Calculated properties

## Pt$_6$Cu$_2$In in P4$_2$/mnm
r²SCAN results
CIE L*: 86
CIE a*: 0.00
CIE 1976 b* coordinate: 5
colour coordinate C* (CIELAB): 5

## MnPd$_4$Au$_4$ in I4/mmm
r²SCAN results
CIE L*: 80
CIE a*: 1
CIE 1976 b* coordinate: 5
colour coordinate C* (CIELAB): 5

## Sr$_2$Pd$_6$P in C2/m
r²SCAN results
CIE L*: 74
CIE a*: 3
CIE 1976 b* coordinate: 2
colour coordinate C* (CIELAB): 4

## MnRhAs2 in P-3m1
r²SCAN results
CIE L*: 77
CIE a*: -2
CIE 1976 b* coordinate: 2
colour coordinate C* (CIELAB): 3

## Zn$_3$Cr$_4$PaO$_{12}$ in Im$\bar{3}$
r2SCAN+U results
CIE L*: 51
CIE a*: 2
CIE 1976 b* coordinate: 0.00
colour coordinate C* (CIELAB): 2

## Ti$_2$VCu in P4/mmm
r²SCAN results
CIE L*: 76
CIE a*: -2
CIE 1976 b* coordinate: 5
colour coordinate C* (CIELAB): 5

## Ba$_3$Al$_2$Si$_3$ in Cmcm
r²SCAN results
CIE L*: 74
CIE a*: 1
CIE 1976 b* coordinate: -2
colour coordinate C* (CIELAB): 2

## Y$_6$GeTe$_5$ in C2/m
r2SCAN+rVV10 results
CIE L*: 57
CIE a*: -5
CIE 1976 b* coordinate: -3
colour coordinate C* (CIELAB): 5

## Sn$_5$TeS$_4$ in C2/m
r2SCAN+rVV10 results
CIE L*: 81
CIE a*: 1
CIE 1976 b* coordinate: -2
colour coordinate C* (CIELAB): 2

## Sc$_{12}$Cu$_5$In in Immm
r²SCAN results
CIE L*: 78
CIE a*: 1
CIE 1976 b* coordinate: 6
colour coordinate C* (CIELAB): 6

## NbPd2Se3 in P21/m
r2SCAN+rVV10 results
CIE L*: 70
CIE a*: -2
CIE 1976 b* coordinate: 0.00
colour coordinate C* (CIELAB): 3

## ScPd$_2$Al$_4$ in Pnma
r²SCAN results
CIE L*: 77
CIE a*: 2
CIE 1976 b* coordinate: 0.00
colour coordinate C* (CIELAB): 2